Computed values

TaW3GeSi7 (P4mm)
functional: HSE06
compression modulus: 224 GPa

Ta₂Ti₃Ru₇ (P3m1, trigonal)
functional: PET-OMat-S (machine-learned potential)
compression modulus: 220 GPa

Ta₅Pd (P4/mmm, tetragonal)
functional: PBEsol
compression modulus: 214 GPa

MgCu₂SiS₂TeSe (Cm, monoclinic)
functional: r2SCAN
compression modulus: 67 GPa

K₂MgZrSe₃S (Pm, monoclinic)
functional: PBEsol
compression modulus: 43 GPa

HfIn2 (I41/amd)
functional: PBEsol
compression modulus: 95 GPa

Mo4CrW3Mn4Al4 (P-43m)
functional: PBEsol
remark: not the ground state
compression modulus: 201 GPa

Ba5SrS5O (Cm)
functional: SevenNet-0 (machine-learned potential)
compression modulus: 29 GPa

Cr₈Co (I4/mmm, tetragonal)
functional: SevenNet-l3i5 (machine-learned potential)
compression modulus: 213 GPa

AuCu3Sn2Bi2 (P3m1)
functional: PBEsol
compression modulus: 88 GPa

Ba₂Cu₂SO₃ (Fmmm, orthorhombic)
functional: PBEsol
compression modulus: 88 GPa

Ca₃Y₃P₃Te₂S (Cm, monoclinic)
functional: PBEsol
compression modulus: 62 GPa

ordered Pb₂Sn₀.₅Ge₀.₅Br₆ (C2/m, monoclinic)
functional: rVV10
compression modulus: 19 GPa

ordered Ga₀.₂₅Al₀.₇₅As₀.₇₅Sb₀.₂₅ (P3m1, trigonal)
functional: MACE-MPA-0 (machine-learned potential)
compression modulus: 68 GPa

BaRhPd₂Ga₄ (R3̄m, rhombohedral)
functional: MACE-MPA-0 (machine-learned potential)
compression modulus: 64 GPa

ordered MgZn₀.₇₅Cd₀.₂₅LaIn (P4̄3m, cubic)
functional: PET-MAD-S 1.6 (machine-learned potential)
compression modulus: 57 GPa

Hf₃NiGe₂ (Pnma, orthorhombic)
functional: MACE-MPA-0 (machine-learned potential)
compression modulus: 127 GPa

In₃Se₂S₂ (C2/m, monoclinic)
functional: PBEsol
compression modulus: 46 GPa

In₂Ga₂BAs₅ (R3m, rhombohedral)
functional: PBEsol
compression modulus: 67 GPa

V2FeNiSn2 (I-42d)
functional: PBEsol
compression modulus: 160 GPa

Ge₄C (R3̄m, rhombohedral)
functional: PBEsol
compression modulus: 87 GPa

Na₆AsPS₈ (Pm, monoclinic)
functional: PET-MAD-S 1.6 (machine-learned potential)
compression modulus: 26 GPa

ZrV₃Mo₂Ge₄ (Amm2, orthorhombic)
functional: r2SCAN
compression modulus: 179 GPa

Rh₃Si (I4/mcm, tetragonal)
functional: PBEsol
compression modulus: 268 GPa